## a-InGaZnO4, O atom (neighbours Zn at 1.95 Å (which has 5 O), In at 2.07 Å (5 O), In at 2.08 Å (6 O)), quenched, defect-free, sample ID 7, 1 eV broadening applied, energy calibrant: measured ZnO peak
r2SCAN with a full core hole results
remark: not checked against measurements; a learned potential made the glass
peak cross-section of the O K-edge absorption (1st of 5 peaks): 0.74 Mb
peak cross-section of the O K-edge absorption (2nd of 5 peaks): 0.73 Mb
peak cross-section of the O K-edge absorption (3rd of 5 peaks): 0.75 Mb
peak cross-section of the O K-edge absorption (4th of 5 peaks): 0.59 Mb
peak cross-section of the O K-edge absorption (5th of 5 peaks): 0.36 Mb